Computed values

Task: estimate the PET-OMat-S (machine-learned potential) result for the point defect Sr_Cd in chalcopyrite CdGeAs2 (1 in 8).
Answer: substitution energy -0.68 eV

Task: estimate the r²SCAN result for the (100) face of FrAsSe3 (P21, monoclinic) (14.8 Å film).
Answer: surface energy 0.32 J/m²

Q: What does HISS give for LaCu2F8 (I422)?
A: The largest spin moment on one atom is 0.829 μB.

Task: estimate the r²SCAN result for FeCoPtNi5 (P4/mmm, tetragonal).
Answer: density of states within about 0.4 eV of the Fermi level 0.854 states/eV per atom, spin polarisation near the Fermi level -66.25 % and largest spin moment on one atom 3.155 μB

Task: estimate the r2SCAN+D3(BJ)-ATM result for LuGaO3 (R-3c).
Answer: hole mass (harmonic mean over directions) 1.444 m_e and highest zone-centre vibration of the computed cell 737.7 cm⁻¹

Q: What does MACE-MPA-0 (machine-learned potential) give for KSr2RuO5 (Immm, orthorhombic) (remark: not the ground state; without LO-TO splitting)?
A: The highest zone-center phonon frequency is 577 cm⁻¹.

Q: What does rev-vdW-DF2 give for the point defect Pd_Ru in RuAl5 (I4/mcm, tetragonal) (1 in 8) (remark: doubtful: it includes the strain energy of another functional's geometry)?
A: The substitution energy is -0.27 eV.

Q: What does PET-OMat-S (machine-learned potential) give for the (11-20) face of Ag3Al (P-6m2, hexagonal) (7.2 Å film)?
A: The surface energy is 0.89 J/m².

Q: What does PBEsol give for ZrSc7Si (Fmm2, orthorhombic)?
A: The formation energy is -0.14 eV per atom.

Task: estimate the HSE06 result for the point defect Va_Te[0] (site 3 of 3) in Cd3SeTe2 (P2, monoclinic) (24-atom cell).
Answer: calculated widest gap near the Fermi level 1.566 eV and calculated gap between filled and empty levels 1.566 eV

Task: estimate the PBEsol result for the point defect Mo_Ta (site 2 of 3) in Ta3MnGa2C2 (P3m1, trigonal) (1 in 12) (remark: doubtful).
Answer: net spin moment of the cell 4.814 μB

Task: estimate the SevenNet-0 (machine-learned potential) result for KTlS (P21/m, monoclinic).
Answer: lowest optical phonon at the zone centre (negative if imaginary) 33.59 cm⁻¹

Q: What does rSCAN give for BaPbCl4 (P4/mmm) (remark: doubtful: it includes the strain energy of another functional's geometry)?
A: The formation energy is -2.13 eV per atom.

Q: What does PBEsol+DMFT give for the point defect Sc_Ta in TaFeAs (Pnma, orthorhombic) (1 in 8)?
A: The largest lasting moment of a d shell in the paramagnet is 0.229 μB and the largest instantaneous moment of a d shell is 1.725 μB.

Q: What does PBEsol give for the (110) face of Heusler VNi2Al (8.1 Å film)?
A: The work function is 4.60 eV.

Q: What does r2SCAN+rVV10 give for the point defect Re_Fe (site 1 of 2) in hexagonal BaFeO3 (1 in 6)?
A: The density of states within about 0.4 eV of the Fermi level is 0.205 states/eV per atom, the spin polarisation near the Fermi level is -80.72 %, the net spin moment of the cell is 19 μB and the largest spin moment on one atom is 3.898 μB.

Q: What does rMS-RPBEl give for the (11-20) face of La2PtPd (R-3m, rhombohedral) (6.3 Å film)?
A: The work function is 2.78 eV.

Q: What does r²SCAN give for the point defect Ta_Mo in VMoO5 (P4/n, tetragonal) (1 in 4) (remark: doubtful)?
A: The substitution energy is -2.42 eV.

Q: What does r2SCAN+D3(BJ) give for the point defect Va_Ti[0] in TiPtTe4 (P-3m1, trigonal) (24-atom cell)?
A: The density of states within about 0.4 eV of the Fermi level is 0.393 states/eV per atom.

Q: What does rev-vdW-DF2 give for the point defect Va_S[0] (site 1 of 5) in W3Mo2S5Se5 (Cm, monoclinic) (30-atom cell, from the pure elements)?
A: The formation energy is 3.45 eV.

Q: What does r²SCAN give for Hf substituting for Zr in Zr2PdAl3 (R-3m) (1 in 8)?
A: The lattice constant a is 5.336 Å, the lattice constant c is 12.62 Å, the mean distance from the doped site to its 16 nearest neighbours is 3.122 Å and the change in volume per atom is -0.316 %.

Task: estimate the HSEsol result for Au2Cu (I4/mmm, tetragonal).
Answer: density of states within about 0.4 eV of the Fermi level 0.231 states/eV per atom

Q: What does PBEsol+DMFT give for the point defect Sb_Sn in CoSn2 (I4/mcm, tetragonal) (6.25% Sb)?
A: The largest lasting moment of a d shell in the paramagnet is 0.168 μB and the largest instantaneous moment of a d shell is 1.389 μB.

Q: What does LDA+SOC give for a (0001) film of Fe (about 8 Å thick, with Ni for the outermost Fe)?
A: The density of states within about 0.2 eV of the Fermi level is 1.223 states/eV per atom, the largest spin moment on one atom is 2.060 μB and the largest orbital moment on one atom, in size is 0.050 μB.